Computed values

In2ZnS4, substitutional lead impurity at the indium site (4-fold site) in a sheet, substitution level 1/8 / HSE12s (remark: doubtful) / work function φ 6.0 eV